First-principles data

1. rhombohedral BaYS2 (space group R3m, No. 160): r2SCAN+rVV10 states at the Fermi level 0.54 per eV per atom
2. monoclinic SnSbP (space group Cm, No. 8): r2SCAN+rVV10 interband ε2 (3 eV) 18, interband ε2 (5 eV) 6.9
3. triclinic C9H9Cl3 (space group P-1, No. 2): r2SCAN+rVV10 elastic constant (C11) 19.2 GPa, elastic constant (C12) 2.5 GPa, elastic constant (C13) 8.7 GPa, elastic constant (C22) 39.6 GPa, elastic constant (C23) 7.4 GPa, elastic constant (C33) 28.5 GPa
4. Sc3PdPt2Ga3 (space group P-62m): DFT (r2SCAN) colour CIELAB (L*) 80, colour CIELAB (a*) -3, colour CIELAB (b*) 8, colour CIELAB (C*) 9